According to r²SCANh, Ba₂SH₂ (space group P3̄m1) has a calculated energy band gap of 3.02 eV.
According to r2SCAN, Mg₂SeTe (space group P3m1) (P = 6 GPa) has a volumetric change of -10.63 %.
According to PET-OMat-S (machine-learned potential), the nickel palladium silicide Ni₇PdSi₄ (space group I4̄2m) has a B_0 of 160 GPa.
According to SCAN, K₆Fr₂Te₃Se (space group Fmm2) has an effective mass of electrons of 0.31 m0.
According to HSE06, the copper zinc bromide Cu₂ZnBr₄ (space group P4̄2m) (P = 4.5 GPa) has a mean atomic volume of 23.0 Å^3/atom.
At the LMBJ level, PdPt3Ag2S6 (space group C2/m) (remark: doubtful) shows an effective mass of electrons of 0.36 m0.
At the WC level, GaAl3Sb4 (space group P-43m) shows a calculated energy band gap of 0.46 eV.
At the MACE-MPA-0 (machine-learned potential) level, Rh₄As₄Se₃S (space group Cm) shows a lowest optical-branch frequency at the BZ center (negative for an imaginary mode) of 115.3 1/cm.
At the BEEF-vdW level, RuAsP (space group Pmn21) (+2% biaxial strain in the (001) plane) shows a mean atomic volume of 16.6 Å^3/atom.
At the HSE06 level, Zr4Au3In (space group P4/mmm) (remark: without LO-TO splitting) shows a highest optical phonon frequency at Γ of 210 1/cm.
According to PET-OMat-S (machine-learned potential), intermetallic NaLi₂Bi (space group R3m) has a lowest optical-branch frequency at the BZ center (negative for an imaginary mode) of 86.76 1/cm.
At the PBEsol level, K₂TeSe₃ (space group Cc) (cell parameters taken from K₂TeS₃) shows a mean nearest-neighbor separation of 2.734 angstrom and an average Se-site bond length (first coordination sphere) of 2.544 angstrom.
According to HSE06, the molybdenum palladium selenide Mo₃PdSe₈ (space group R3̄) has a mean atomic volume of 20.0 Å^3/atom.
At the vdW-DF-cx level, intermetallic Zr₃Ir₆FeCo₂ (space group C2/m) (remark: not the ground state; doubtful: it includes the strain energy of another functional's geometry) shows a formation energy per atom of -0.55 eV atom⁻¹.
According to PET-OMat-S (machine-learned potential), intermetallic Ti₃CuAl₂ (space group P2/m) has a lowest optical-branch frequency at the BZ center (negative for an imaginary mode) of 109.3 1/cm.
According to PBEsol, TaNa₃Se₂Po₂ (space group Fmm2) has a transverse acoustic velocity v_T in polycrystalline form of 1.099 km/s and a Debye temperature derived from elastic moduli of 118.8 K.